First-principles data

Within r²SCAN+rVV10, defect chalcopyrite cadmium thiogallate in I4̄ is found to have a ΔEf of -0.84 eV/atom.
Cu1 Ge2 Mn1 Th1 in Cmme was studied in r²SCAN, where its atomic volume equals 18.2 A^3/atom.